Relaxed structures from a DFT study of atomic B adsorbed on Rh(211) precovered with 11.2 B per nm²

They can include metastable forms and reference structures, such as a clean host or a free molecule. Learned potentials proposed many of the starting structures, and made any amorphous part.

A slab (B21Rh120), relaxed in rev-vdW-DF2 with the first 60 atoms held:
141
Lattice="13.4753 0 0 -2.6951 13.2031 0 0 0 22.5" pbc="T T F"
Rh 6.738 0 6
Rh -0.27 1.32 6
Rh 6.199 2.641 6
Rh -0.808 3.961 6
Rh 5.66 5.281 6
Rh -1.347 6.601 6
Rh 5.121 7.922 6
Rh -1.887 9.242 6
Rh 4.582 10.562 6
Rh -2.426 11.883 6
Rh 2.156 0.44 6.778
Rh 8.624 1.76 6.778
Rh 1.617 3.081 6.778
Rh 8.085 4.401 6.778
Rh 1.078 5.721 6.778
Rh 7.546 7.042 6.778
Rh 0.539 8.362 6.778
Rh 7.007 9.682 6.778
Rh 0 11.002 6.778
Rh 6.468 12.323 6.778
Rh 11.05 0.88 7.556
Rh 4.043 2.2 7.556
Rh 10.511 3.521 7.556
Rh 3.504 4.841 7.556
Rh 9.972 6.161 7.556
Rh 2.965 7.482 7.556
Rh 9.433 8.802 7.556
Rh 2.426 10.122 7.556
Rh 8.894 11.443 7.556
Rh 1.887 12.763 7.556
Rh 0 0 8.334
Rh 6.468 1.32 8.334
Rh -0.539 2.641 8.334
Rh 5.929 3.961 8.334
Rh -1.078 5.281 8.334
Rh 5.39 6.601 8.334
Rh -1.617 7.922 8.334
Rh 4.851 9.242 8.334
Rh -2.156 10.562 8.334
Rh 4.312 11.883 8.334
Rh 8.894 0.44 9.112
Rh 1.887 1.76 9.112
Rh 8.355 3.081 9.112
Rh 1.347 4.401 9.112
Rh 7.816 5.721 9.112
Rh 0.808 7.042 9.112
Rh 7.277 8.362 9.112
Rh 0.27 9.682 9.112
Rh 6.738 11.002 9.112
Rh -0.269 12.323 9.112
Rh 4.312 0.88 9.89
Rh 10.78 2.2 9.89
Rh 3.773 3.521 9.89
Rh 10.241 4.841 9.89
Rh 3.234 6.161 9.89
Rh 9.702 7.482 9.89
Rh 2.695 8.802 9.89
Rh 9.163 10.122 9.89
Rh 2.156 11.443 9.89
Rh 8.624 12.763 9.89
Rh 13.188 1.313 10.633
Rh 6.166 2.632 10.636
Rh 12.648 3.959 10.633
Rh 5.633 5.282 10.622
Rh 5.099 7.91 10.639
Rh 4.583 10.553 10.613
Rh 12.108 6.607 10.655
Rh 11.562 9.241 10.664
Rh 11.037 11.88 10.65
Rh 3.999 13.186 10.661
Rh 2.134 0.438 11.428
Rh 8.548 1.745 11.412
Rh 1.591 3.071 11.426
Rh 8.029 4.39 11.43
Rh 1.03 5.708 11.389
Rh 7.488 7.023 11.433
Rh 0.476 8.365 11.4
Rh 6.963 9.663 11.437
Rh -0.058 11.002 11.4
Rh 6.41 12.299 11.399
Rh 10.935 0.854 12.239
Rh 4.055 2.174 12.202
Rh 10.401 3.501 12.225
Rh 3.581 4.777 12.204
Rh 9.884 6.143 12.221
Rh 9.353 8.776 12.227
Rh 8.816 11.416 12.236
Rh 3.006 7.548 12.252
Rh 2.462 10.165 12.251
Rh 1.866 12.8 12.275
Rh -0.524 2.657 13.043
Rh 6.048 3.907 13.035
Rh 4.98 9.258 13.05
Rh 0.062 0.008 13.072
Rh 6.563 1.314 13.063
Rh -1.009 5.306 13.087
Rh 5.504 6.576 13.114
Rh -2.041 10.567 13.144
Rh 4.46 11.892 13.071
B 2.126 5.934 13.161
Rh -1.507 7.939 13.155
B 1.293 8.746 13.284
B 0.807 10.916 13.282
B 8.951 1.784 13.418
B 6.849 12.42 13.393
B 8.292 4.395 13.481
B 7.725 6.907 13.463
B 7.309 9.655 13.472
Rh 1.904 1.825 13.721
B 3.855 1.011 13.947
Rh 1.32 4.29 13.972
B 11.016 6.366 14.047
B 12.145 1.101 14.06
B 11.568 3.778 14.056
B 10.509 8.978 14.074
B 10.012 11.637 14.079
Rh -0.266 12.489 14.114
Rh 0.748 7.011 14.23
Rh 3.866 3.417 14.608
Rh 0.048 9.628 14.613
Rh 10.527 2.154 14.747
Rh 9.888 4.761 14.728
B 5.171 5.056 14.666
Rh 9.322 7.38 14.693
B 4.647 7.688 14.682
Rh 8.891 10.035 14.736
B 3.801 13.042 14.662
Rh 8.471 0.327 14.841
Rh 3.377 6.096 14.813
Rh 2.892 8.883 14.836
B 4.114 10.656 14.761
Rh 2.259 11.602 14.767
Rh 8.382 12.687 14.752
Rh 7.861 2.906 14.941
Rh 6.279 10.894 14.911
Rh 7.205 5.498 14.963
Rh 6.751 8.214 14.96
B 5.865 3.367 15.106
B 4.981 9.277 15.271
Rh 5.27 1.219 15.472
B 1.019 13.143 15.469

A slab (B21Rh120), relaxed in rev-vdW-DF2 with the first 60 atoms held:
141
Lattice="13.4753 0 0 -2.6951 13.2031 0 0 0 22.5" pbc="T T F"
Rh 6.738 0 6
Rh -0.27 1.32 6
Rh 6.199 2.641 6
Rh -0.808 3.961 6
Rh 5.66 5.281 6
Rh -1.347 6.601 6
Rh 5.121 7.922 6
Rh -1.887 9.242 6
Rh 4.582 10.562 6
Rh -2.426 11.883 6
Rh 2.156 0.44 6.778
Rh 8.624 1.76 6.778
Rh 1.617 3.081 6.778
Rh 8.085 4.401 6.778
Rh 1.078 5.721 6.778
Rh 7.546 7.042 6.778
Rh 0.539 8.362 6.778
Rh 7.007 9.682 6.778
Rh 0 11.002 6.778
Rh 6.468 12.323 6.778
Rh 11.05 0.88 7.556
Rh 4.043 2.2 7.556
Rh 10.511 3.521 7.556
Rh 3.504 4.841 7.556
Rh 9.972 6.161 7.556
Rh 2.965 7.482 7.556
Rh 9.433 8.802 7.556
Rh 2.426 10.122 7.556
Rh 8.894 11.443 7.556
Rh 1.887 12.763 7.556
Rh 0 0 8.334
Rh 6.468 1.32 8.334
Rh -0.539 2.641 8.334
Rh 5.929 3.961 8.334
Rh -1.078 5.281 8.334
Rh 5.39 6.601 8.334
Rh -1.617 7.922 8.334
Rh 4.851 9.242 8.334
Rh -2.156 10.562 8.334
Rh 4.312 11.883 8.334
Rh 8.894 0.44 9.112
Rh 1.887 1.76 9.112
Rh 8.355 3.081 9.112
Rh 1.347 4.401 9.112
Rh 7.816 5.721 9.112
Rh 0.808 7.042 9.112
Rh 7.277 8.362 9.112
Rh 0.27 9.682 9.112
Rh 6.738 11.002 9.112
Rh -0.269 12.323 9.112
Rh 4.312 0.88 9.89
Rh 10.78 2.2 9.89
Rh 3.773 3.521 9.89
Rh 10.241 4.841 9.89
Rh 3.234 6.161 9.89
Rh 9.702 7.482 9.89
Rh 2.695 8.802 9.89
Rh 9.163 10.122 9.89
Rh 2.156 11.443 9.89
Rh 8.624 12.763 9.89
Rh 13.188 1.312 10.638
Rh 6.164 2.634 10.63
Rh 12.651 3.963 10.637
Rh 5.633 5.286 10.62
Rh 12.107 6.601 10.648
Rh 5.106 7.917 10.633
Rh 4.585 10.553 10.612
Rh 11.566 9.245 10.659
Rh 11.04 11.879 10.658
Rh 4.004 13.186 10.652
Rh 2.133 0.435 11.433
Rh 8.548 1.743 11.403
Rh 1.588 3.07 11.426
Rh 8.027 4.394 11.426
Rh 1.037 5.713 11.433
Rh 7.493 7.028 11.442
Rh 0.475 8.359 11.391
Rh 6.981 9.667 11.422
Rh -0.046 11.002 11.441
Rh 6.419 12.299 11.401
Rh 10.94 0.854 12.241
Rh 4.053 2.176 12.205
Rh 10.395 3.495 12.226
Rh 3.575 4.777 12.204
Rh 9.877 6.14 12.215
Rh 3.006 7.536 12.233
Rh 9.347 8.777 12.224
Rh 2.481 10.152 12.232
Rh 8.808 11.421 12.24
Rh 1.879 12.809 12.282
Rh 6.562 1.33 13.042
Rh -0.528 2.656 13.043
Rh 6.039 3.914 13.026
Rh 0.072 -0.001 13.092
Rh -1.045 5.3 13.092
Rh 5.491 6.57 13.088
Rh -1.557 7.936 13.092
Rh 4.992 9.266 13.06
Rh -2.078 10.565 13.137
Rh 4.451 11.903 13.05
B 2.184 5.936 13.232
B 1.316 8.696 13.242
B 0.957 11.035 13.311
B 9.001 1.802 13.397
B 6.852 12.309 13.413
B 8.285 4.419 13.475
B 7.655 7.022 13.499
B 7.242 9.635 13.475
Rh 1.899 1.828 13.724
B 3.842 1.064 13.984
Rh 1.312 4.301 13.969
B 12.145 1.096 14.065
B 11.566 3.766 14.07
B 10.988 6.388 14.051
B 10.48 8.971 14.069
B 9.983 11.628 14.089
Rh -0.225 12.488 14.141
Rh 0.678 6.984 14.279
Rh 3.863 3.437 14.613
B 4.614 7.809 14.552
Rh 0.029 9.643 14.567
B 4.197 10.512 14.617
B 3.801 13.09 14.622
Rh 9.883 4.761 14.723
B 5.153 5.078 14.661
Rh 9.303 7.37 14.706
Rh 8.853 10.021 14.734
Rh 8.481 0.34 14.794
Rh 10.533 2.155 14.768
Rh 2.82 8.897 14.775
Rh 2.336 11.608 14.847
Rh 8.384 12.696 14.767
Rh 7.86 2.91 14.917
Rh 3.407 6.163 14.874
Rh 6.669 8.208 14.913
Rh 6.234 10.891 14.851
Rh 7.192 5.497 14.956
B 5.875 3.424 15.11
Rh 5.289 1.26 15.469
B 1.066 13.155 15.485
B 1.121 8.315 15.67

A slab (B21Rh120), relaxed in rev-vdW-DF2 with the first 60 atoms held:
141
Lattice="13.4753 0 0 -2.6951 13.2031 0 0 0 22.5" pbc="T T F"
Rh 6.738 0 6
Rh -0.27 1.32 6
Rh 6.199 2.641 6
Rh -0.808 3.961 6
Rh 5.66 5.281 6
Rh -1.347 6.601 6
Rh 5.121 7.922 6
Rh -1.887 9.242 6
Rh 4.582 10.562 6
Rh -2.426 11.883 6
Rh 2.156 0.44 6.778
Rh 8.624 1.76 6.778
Rh 1.617 3.081 6.778
Rh 8.085 4.401 6.778
Rh 1.078 5.721 6.778
Rh 7.546 7.042 6.778
Rh 0.539 8.362 6.778
Rh 7.007 9.682 6.778
Rh 0 11.002 6.778
Rh 6.468 12.323 6.778
Rh 11.05 0.88 7.556
Rh 4.043 2.2 7.556
Rh 10.511 3.521 7.556
Rh 3.504 4.841 7.556
Rh 9.972 6.161 7.556
Rh 2.965 7.482 7.556
Rh 9.433 8.802 7.556
Rh 2.426 10.122 7.556
Rh 8.894 11.443 7.556
Rh 1.887 12.763 7.556
Rh 0 0 8.334
Rh 6.468 1.32 8.334
Rh -0.539 2.641 8.334
Rh 5.929 3.961 8.334
Rh -1.078 5.281 8.334
Rh 5.39 6.601 8.334
Rh -1.617 7.922 8.334
Rh 4.851 9.242 8.334
Rh -2.156 10.562 8.334
Rh 4.312 11.883 8.334
Rh 8.894 0.44 9.112
Rh 1.887 1.76 9.112
Rh 8.355 3.081 9.112
Rh 1.347 4.401 9.112
Rh 7.816 5.721 9.112
Rh 0.808 7.042 9.112
Rh 7.277 8.362 9.112
Rh 0.27 9.682 9.112
Rh 6.738 11.002 9.112
Rh -0.269 12.323 9.112
Rh 4.312 0.88 9.89
Rh 10.78 2.2 9.89
Rh 3.773 3.521 9.89
Rh 10.241 4.841 9.89
Rh 3.234 6.161 9.89
Rh 9.702 7.482 9.89
Rh 2.695 8.802 9.89
Rh 9.163 10.122 9.89
Rh 2.156 11.443 9.89
Rh 8.624 12.763 9.89
Rh 13.188 1.309 10.636
Rh 6.166 2.634 10.632
Rh 12.649 3.961 10.636
Rh 5.633 5.283 10.624
Rh 5.107 7.912 10.631
Rh 4.579 10.552 10.614
Rh 12.109 6.607 10.654
Rh 11.564 9.241 10.669
Rh 11.039 11.878 10.654
Rh 4.002 13.187 10.653
Rh 2.138 0.435 11.431
Rh 8.549 1.742 11.406
Rh 1.589 3.069 11.427
Rh 8.03 4.395 11.428
Rh 1.028 5.712 11.403
Rh 7.496 7.029 11.449
Rh 0.483 8.361 11.416
Rh 6.966 9.664 11.431
Rh -0.053 11.005 11.415
Rh 6.417 12.298 11.402
Rh 10.941 0.853 12.236
Rh 4.058 2.176 12.206
Rh 10.398 3.498 12.224
Rh 3.567 4.783 12.211
Rh 9.889 6.144 12.219
Rh 3.001 7.542 12.218
Rh 9.352 8.778 12.228
Rh 2.45 10.148 12.243
Rh 8.814 11.416 12.235
Rh 1.874 12.795 12.273
Rh 6.56 1.323 13.047
Rh -0.523 2.655 13.045
Rh 6.042 3.911 13.03
Rh 4.448 11.895 13.049
Rh 0.071 -0.001 13.084
Rh -1.026 5.302 13.091
Rh 5.483 6.556 13.1
Rh 4.966 9.265 13.079
B 2.123 5.947 13.177
Rh -1.516 7.947 13.154
Rh -2.038 10.567 13.159
B 1.212 8.793 13.317
B 0.823 10.875 13.317
B 8.976 1.786 13.404
B 6.839 12.317 13.414
B 8.29 4.409 13.476
B 7.674 7.017 13.5
B 7.248 9.627 13.473
Rh 1.91 1.824 13.722
B 3.854 1.03 13.963
Rh 1.322 4.279 13.954
B 12.142 1.093 14.057
B 11.567 3.767 14.062
B 11.008 6.38 14.057
B 10.487 8.985 14.076
B 9.984 11.621 14.07
Rh -0.225 12.483 14.101
Rh 0.699 6.992 14.316
B 4.61 7.802 14.522
Rh 3.873 3.442 14.621
B 3.792 13.065 14.624
Rh 9.889 4.758 14.723
B 5.178 5.066 14.683
Rh 9.326 7.375 14.705
Rh -0.005 9.658 14.684
Rh 8.855 10.025 14.736
B 4.203 10.521 14.657
Rh 8.469 0.331 14.809
Rh 10.526 2.152 14.754
Rh 2.802 8.882 14.8
Rh 6.24 10.888 14.85
Rh 2.318 11.556 14.775
Rh 8.381 12.693 14.756
Rh 7.862 2.908 14.925
Rh 3.34 6.167 14.868
Rh 6.674 8.203 14.9
Rh 7.208 5.502 14.953
B 5.875 3.396 15.112
Rh 5.28 1.229 15.47
B 1.07 13.107 15.455
B 1.94 7.355 15.798

A slab (B21Rh120), relaxed in rev-vdW-DF2 with the first 60 atoms held:
141
Lattice="13.4753 0 0 -2.6951 13.2031 0 0 0 22.5" pbc="T T F"
Rh 6.738 0 6
Rh -0.27 1.32 6
Rh 6.199 2.641 6
Rh -0.808 3.961 6
Rh 5.66 5.281 6
Rh -1.347 6.601 6
Rh 5.121 7.922 6
Rh -1.887 9.242 6
Rh 4.582 10.562 6
Rh -2.426 11.883 6
Rh 2.156 0.44 6.778
Rh 8.624 1.76 6.778
Rh 1.617 3.081 6.778
Rh 8.085 4.401 6.778
Rh 1.078 5.721 6.778
Rh 7.546 7.042 6.778
Rh 0.539 8.362 6.778
Rh 7.007 9.682 6.778
Rh 0 11.002 6.778
Rh 6.468 12.323 6.778
Rh 11.05 0.88 7.556
Rh 4.043 2.2 7.556
Rh 10.511 3.521 7.556
Rh 3.504 4.841 7.556
Rh 9.972 6.161 7.556
Rh 2.965 7.482 7.556
Rh 9.433 8.802 7.556
Rh 2.426 10.122 7.556
Rh 8.894 11.443 7.556
Rh 1.887 12.763 7.556
Rh 0 0 8.334
Rh 6.468 1.32 8.334
Rh -0.539 2.641 8.334
Rh 5.929 3.961 8.334
Rh -1.078 5.281 8.334
Rh 5.39 6.601 8.334
Rh -1.617 7.922 8.334
Rh 4.851 9.242 8.334
Rh -2.156 10.562 8.334
Rh 4.312 11.883 8.334
Rh 8.894 0.44 9.112
Rh 1.887 1.76 9.112
Rh 8.355 3.081 9.112
Rh 1.347 4.401 9.112
Rh 7.816 5.721 9.112
Rh 0.808 7.042 9.112
Rh 7.277 8.362 9.112
Rh 0.27 9.682 9.112
Rh 6.738 11.002 9.112
Rh -0.269 12.323 9.112
Rh 4.312 0.88 9.89
Rh 10.78 2.2 9.89
Rh 3.773 3.521 9.89
Rh 10.241 4.841 9.89
Rh 3.234 6.161 9.89
Rh 9.702 7.482 9.89
Rh 2.695 8.802 9.89
Rh 9.163 10.122 9.89
Rh 2.156 11.443 9.89
Rh 8.624 12.763 9.89
Rh 13.193 1.312 10.641
Rh 6.171 2.632 10.633
Rh 12.65 3.957 10.64
Rh 5.633 5.282 10.627
Rh 5.104 7.911 10.634
Rh 4.58 10.552 10.614
Rh 4.014 13.189 10.649
Rh 12.106 6.605 10.656
Rh 11.563 9.243 10.667
Rh 11.041 11.881 10.655
Rh 2.131 0.448 11.441
Rh 8.563 1.743 11.415
Rh 1.592 3.077 11.419
Rh 8.025 4.389 11.441
Rh 1.027 5.706 11.399
Rh 7.496 7.027 11.441
Rh 0.475 8.362 11.406
Rh 6.971 9.664 11.429
Rh -0.057 11.007 11.417
Rh 6.425 12.298 11.415
Rh 10.95 0.855 12.219
Rh 4.055 2.201 12.19
Rh 10.407 3.5 12.213
Rh 3.567 4.78 12.22
Rh 9.884 6.142 12.216
Rh 3.005 7.549 12.235
Rh 9.354 8.776 12.225
Rh 2.447 10.155 12.246
Rh 8.817 11.413 12.23
Rh 1.877 12.773 12.269
Rh 6.023 3.905 13.046
Rh 6.56 1.316 13.07
Rh -0.505 2.642 13.052
Rh -1.026 5.298 13.093
Rh 5.494 6.566 13.087
Rh 4.984 9.252 13.068
Rh 4.442 11.882 13.056
Rh -2.633 13.194 13.087
B 2.126 5.972 13.187
Rh -1.515 7.945 13.154
Rh -2.035 10.57 13.16
B 1.273 8.722 13.305
B 0.819 10.948 13.319
B 8.885 1.765 13.432
B 6.78 12.303 13.439
B 8.271 4.39 13.489
B 7.669 7.008 13.496
B 7.224 9.643 13.48
B 3.939 0.87 13.757
Rh 1.921 1.797 13.791
Rh 1.328 4.304 13.942
B 12.121 1.081 14.043
B 11.561 3.756 14.047
B 11.001 6.376 14.05
B 10.481 8.985 14.067
B 9.978 11.616 14.069
Rh 0.707 6.982 14.26
Rh -0.262 12.463 14.28
B 4.625 7.804 14.582
Rh 0.038 9.63 14.63
B 4.162 10.48 14.623
B 3.774 13.045 14.614
Rh 10.498 2.142 14.719
Rh 3.838 3.428 14.703
Rh 9.881 4.75 14.711
B 5.162 5.072 14.674
Rh 9.32 7.372 14.698
Rh 8.842 10.021 14.729
Rh 8.353 12.685 14.733
Rh 3.399 6.16 14.821
Rh 2.838 8.884 14.758
Rh 2.279 11.58 14.838
Rh 8.439 0.316 14.856
Rh 6.679 8.199 14.911
Rh 6.206 10.871 14.874
Rh 7.84 2.907 14.958
Rh 7.194 5.501 14.955
B 5.854 3.377 15.109
Rh 5.187 1.21 15.448
B 3.056 1.258 15.355
B 1.033 12.906 15.786

A slab (B20Rh120), relaxed in rev-vdW-DF2 with the first 60 atoms held:
140
Lattice="13.4753 0 0 -2.6951 13.2031 0 0 0 22.5" pbc="T T F"
Rh 6.738 0 6
Rh -0.27 1.32 6
Rh 6.199 2.641 6
Rh -0.808 3.961 6
Rh 5.66 5.281 6
Rh -1.347 6.601 6
Rh 5.121 7.922 6
Rh -1.887 9.242 6
Rh 4.582 10.562 6
Rh -2.426 11.883 6
Rh 2.156 0.44 6.778
Rh 8.624 1.76 6.778
Rh 1.617 3.081 6.778
Rh 8.085 4.401 6.778
Rh 1.078 5.721 6.778
Rh 7.546 7.042 6.778
Rh 0.539 8.362 6.778
Rh 7.007 9.682 6.778
Rh 0 11.002 6.778
Rh 6.468 12.323 6.778
Rh 11.05 0.88 7.556
Rh 4.043 2.2 7.556
Rh 10.511 3.521 7.556
Rh 3.504 4.841 7.556
Rh 9.972 6.161 7.556
Rh 2.965 7.482 7.556
Rh 9.433 8.802 7.556
Rh 2.426 10.122 7.556
Rh 8.894 11.443 7.556
Rh 1.887 12.763 7.556
Rh 0 0 8.334
Rh 6.468 1.32 8.334
Rh -0.539 2.641 8.334
Rh 5.929 3.961 8.334
Rh -1.078 5.281 8.334
Rh 5.39 6.601 8.334
Rh -1.617 7.922 8.334
Rh 4.851 9.242 8.334
Rh -2.156 10.562 8.334
Rh 4.312 11.883 8.334
Rh 8.894 0.44 9.112
Rh 1.887 1.76 9.112
Rh 8.355 3.081 9.112
Rh 1.347 4.401 9.112
Rh 7.816 5.721 9.112
Rh 0.808 7.042 9.112
Rh 7.277 8.362 9.112
Rh 0.27 9.682 9.112
Rh 6.738 11.002 9.112
Rh -0.269 12.323 9.112
Rh 4.312 0.88 9.89
Rh 10.78 2.2 9.89
Rh 3.773 3.521 9.89
Rh 10.241 4.841 9.89
Rh 3.234 6.161 9.89
Rh 9.702 7.482 9.89
Rh 2.695 8.802 9.89
Rh 9.163 10.122 9.89
Rh 2.156 11.443 9.89
Rh 8.624 12.763 9.89
Rh 13.188 1.311 10.637
Rh 6.166 2.633 10.631
Rh 12.648 3.959 10.636
Rh 5.633 5.284 10.623
Rh 5.102 7.912 10.635
Rh 4.584 10.552 10.612
Rh 12.106 6.606 10.654
Rh 11.562 9.242 10.664
Rh 11.038 11.88 10.653
Rh 4.003 13.186 10.655
Rh 2.133 0.437 11.431
Rh 8.55 1.742 11.409
Rh 1.588 3.069 11.426
Rh 8.03 4.393 11.428
Rh 1.027 5.708 11.396
Rh 7.495 7.027 11.44
Rh 0.476 8.362 11.405
Rh 6.969 9.665 11.427
Rh -0.056 11.004 11.411
Rh 6.419 12.298 11.407
Rh 10.942 0.855 12.232
Rh 4.055 2.175 12.204
Rh 10.402 3.501 12.222
Rh 3.567 4.782 12.204
Rh 9.884 6.142 12.218
Rh 3.004 7.544 12.236
Rh 9.35 8.775 12.225
Rh 2.46 10.155 12.236
Rh 8.813 11.417 12.234
Rh 1.868 12.797 12.275
Rh 6.557 1.321 13.048
Rh -0.525 2.657 13.049
Rh 6.04 3.91 13.025
Rh 0.067 0.001 13.087
Rh -1.022 5.307 13.09
Rh 5.494 6.567 13.084
Rh -1.52 7.945 13.15
Rh 4.983 9.256 13.068
Rh -2.055 10.567 13.144
Rh 4.444 11.894 13.053
B 2.119 5.956 13.184
B 1.279 8.732 13.301
B 0.84 10.909 13.3
B 8.963 1.781 13.409
B 6.817 12.304 13.424
B 8.28 4.41 13.477
B 7.667 7.014 13.496
B 7.229 9.639 13.477
Rh 1.903 1.826 13.721
B 3.849 1.031 13.963
Rh 1.322 4.298 13.972
B 12.134 1.093 14.056
B 11.563 3.777 14.058
B 10.999 6.377 14.051
B 10.479 8.981 14.069
B 9.981 11.622 14.074
Rh -0.234 12.484 14.113
Rh 0.708 6.99 14.252
Rh 3.864 3.432 14.611
B 4.623 7.801 14.577
Rh 0.023 9.634 14.615
B 4.172 10.483 14.624
B 3.787 13.065 14.626
Rh 10.52 2.155 14.747
Rh 9.877 4.759 14.722
B 5.158 5.072 14.658
Rh 9.315 7.372 14.702
Rh 8.845 10.024 14.729
Rh 8.37 12.691 14.747
Rh 8.462 0.33 14.818
Rh 3.395 6.154 14.813
Rh 2.84 8.878 14.755
Rh 2.307 11.562 14.785
Rh 7.852 2.907 14.928
Rh 6.677 8.201 14.91
Rh 6.217 10.882 14.861
Rh 7.192 5.497 14.954
B 5.867 3.403 15.108
Rh 5.277 1.234 15.47
B 1.063 13.119 15.46
